DFT results

We ran DFT (PBEsol) on BaNi2P4 (space group I4/mmm) and found that its formation energy per atom is -0.75 eV atom⁻¹.

We ran r2SCAN with independent particles and HSE06's gap, where absorption reaches 1 per μm on LiTi6Nb3O20 (space group Cmm2) (remark: by direct transitions alone, 0.56 eV above the indirect gap) and found that its photon energy at α = 1 × 10⁴ cm⁻¹ is 3.98 eV.

We ran r2SCAN+rVV10 on tetragonal Tl₄BaCl₆ (space group P4/mmm) and found that its mass per unit volume is 6.11 g/cm^3, its energy above the convex hull of competing phases is 30 meV/atom and its atomization energy per atom is 3.45 eV atom⁻¹.

We ran r2SCAN meta-GGA on monoclinic Cd₃UO₆ (space group P2₁/c) and found that its net spin moment is 0.00 μB per atom.